## tetragonal InBiSrBaO6 (P42/nnm)
r2SCAN results
hole mass (in the ab plane): 1.6 m_e
hole mass (along c): 3.9 m_e

## triclinic C9H13N3O (P-1)
r2SCAN+rVV10 results
hole mass (at 29° from [1−10]): 18 m_e
hole mass (at 36° from the normal to the bc plane): 31 m_e

## SrTaSbO6 (P-31c)
r2SCAN results
hole mass (in the ab plane): 7.0 m_e
hole mass (along c): 6.9 m_e

## monoclinic As2Te3
r2SCAN+rVV10 results
hole mass (along b): 0.17 m_e
hole mass (at 8° from the normal to the ab plane): 0.32 m_e
hole mass (at 8° from a): 2.1 m_e
observed: hole mass = 0.5 m_e

## tetragonal CdBeSi2As4 (I-4)
r2SCAN results
hole mass (in the ab plane): 0.38 m_e
hole mass (along c): 0.42 m_e

## monoclinic Os2OCl8 (C2/m)
r2SCAN+rVV10 results
hole mass (along b): 2.3 m_e
hole mass (at 2° from c): 5.6 m_e
hole mass (at 2° from the normal to the bc plane): 27 m_e

## MgCdS2 (P3m1)
r2SCAN results
hole mass (in the ab plane): 0.92 m_e
hole mass (along c): 4.6 m_e

## monoclinic C6H14CuN2O6 (P21)
r2SCAN+rVV10 results
hole mass (along b): 3.2 m_e
hole mass (along a): 16 m_e

## triclinic BiAgCsF6 (P1)
r2SCAN results
hole mass (at 9° from [011]): 16 m_e

## LiTl3Te2Se6 (C2/m)
r2SCAN+rVV10 results
hole mass (along [10−1]): 0.14 m_e
hole mass (at 6° from [101]): 0.29 m_e
hole mass (along b): 0.30 m_e

## monoclinic VMn5Cl12 (C2/m)
r2SCAN+U+rVV10 results
hole mass (along a): 21 m_e
hole mass (along b): 21 m_e

## paranatrolite (Na2Al2Si3O10·3H2O)
r2SCAN results
hole mass (along a): 2.0 m_e
hole mass (normal to the ab plane): 33 m_e